1. InGaZnO4 (IGZO) in P2/m, Zn-on-In antisite (Zn_In), with its cations ordered, in its lowest form at each charge: HSEsol (remark: not checked against measurements) lowest of the three principal elastic dipole components, charge -1, Fermi level pinned to the VBM (positive = lattice dilation) -6.8 eV, elastic dipole P_mid (intermediate eigenvalue, positive for outward expansion of the crystal), charge -1, EF = VBM -5.4 eV, most positive principal value of the elastic dipole tensor for charge state -1, Fermi level pinned at the VBM (positive for an expansive defect) -4.3 eV
2. amorphous mixed oxide of indium, gallium and zinc in the atomic proportions 1:4:1, O atom (bonded to 1 In and 2 Ga; 3.48 Å from the defect) at interstitial H (charge +1; as a hydroxyl; nearest metals In at 2.5 Å, In at 2.7 Å, Ga at 3.0 Å, In at 3.2 Å and In at 3.3 Å): r2SCAN (remark: such values missed their lab check; a learned potential made the glass) oxygen-17 quadrupolar coupling C_Q 6.51 MHz, electric field gradient asymmetry parameter 0.33
3. aqueous SiH2-SiH2 in the ring SiH2(SiH2)5, before any attack on the bond shown by the dash: ωB97M-V/SMD//B3LYP-D4 bond order (Wiberg) of the Si–Si linkage to the departing fragment 1, IAO partial charge of the central Si 0.22 e, IAO partial charge of the leaving silicon atom 0.22 e, E(HOMO) -9.508 eV, LUMO eigenvalue (state may have diffuse character) 0.819 eV
4. amorphous SiO2 with 4.1 OH per nm², full inhibitor layer of FC6H4NH2 (bound by FC6H4NH2 + OH* → C6H5NF* + H2O), 1.45 nm² cell, 3.4 molecules per nm²: r²SCAN+rVV10 (remark: one patch of a glass that a learned potential made; the full layer is unfavourable at 200 °C and 100 Pa; the slab has a lower form; this layer may not form) E_HOMO − E_vac of the slab -5.61 eV, lowest unoccupied state of the slab, referenced to vacuum -2.25 eV
5. gaseous Te(CF3), name: (trifluoromethyl)tellurium: ωB97X-D3(BJ) distance between the tellurium and carbon atoms 2.159 angstrom
6. Mo (110), bare, reaction MoO2Cl2 → MoOCl2* + O* at a full inhibitor layer of hexanethiol (bound by HexSH → C6H13* + S* + ½ H2; 2.6 per nm²), 1.54 nm² cell: rev-vdW-DF2//r²SCAN+rVV10 (remark: not checked against measurements; other bonds change too; the inhibitors move aside, over an unknown barrier) energy change of reaction from isolated reactants to adsorbed products -2.30 eV
7. I atom transfer from adsorbed SiClI2 to the Si-terminated (112) surface of tetragonal WSi2, leaving SiClI*: harmonic transition-state theory on r²SCAN+rVV10//rev-vdW-DF2 (remark: the same calculation in rev-vdW-DF2 missed its lab check on barriers) log10 of the forward rate constant in s⁻¹ at 200 °C 12.2, log10 of the forward rate constant in s⁻¹ at 300 °C 12.3, log10 of the forward rate constant in s⁻¹ at 400 °C 12.3, log10 of the backward rate constant in site⁻¹ s⁻¹ at 300 °C and unit coverages 7.0
8. fluorosilicate glass (SiOF) with 7% F (modelled as Si36F8O68), reaction Si-F + HF → Si-F + HF of one molecule with one Si-F bond, at one 1.59 Å bond picked as typical, with the attacked Si bonded to 1 F and 3 O, and the leaving F to 1 Si, with the molecule beside it, before it reacts: r²SCAN+rVV10 (remark: the glass is a bond-switching model) distance between the attacked Si and the leaving F 1.59 angstrom, Si–F distance (attacked atom to the molecule's F) 4.32 angstrom, F–H distance (F from the molecule, H the transferred atom) 0.94 angstrom, r(leaving F···transferred H) 4.42 angstrom
9. bulk ZrF4 in C2/c, etch reaction ZrF4(s) + 3 iPrOH(g) → ZrF(OiPr)3(g) + 3 HF(g): r²SCAN+rVV10 overall reaction energy per removed atom 3.86 eV
10. HfZrO4 in Pc, N on O's site, polar orthorhombic phase, Hf and Zr in alternate (001) planes, charge +1, on the O site with 2 Hf at 2.04 to 2.13 Å and 1 Zr at 2.17 Å, atom: Hf with 6 O at 2.03 to 2.18 Å and 1 N at 2.20 Å, 2.2 Å from the defect: PBEsol ΔSCF on r²SCAN geometries (remark: such values missed their lab check, which had only other elements; the frozen core may make Hf's shifts 10 to 20% too large) ΔBE(Hf 4f) vs. defect-free bulk -0.13 eV
11. gaseous Co(OAc), name: (acetato)cobalt: ωB97M-V//ωB97X-D3(BJ) (remark: not checked against measurements; spin-contaminated) anion VDE (rearranged anion structure) 1.70 eV
12. decomposition of adsorbed MoO2Cl to adsorbed MoO2 and adsorbed Cl on the silicon-terminated (10-11) face of hexagonal MoSi2: rev-vdW-DF2 (remark: this method puts whole depositions too far uphill) ΔE_rxn (species adsorbed separately) -0.09 eV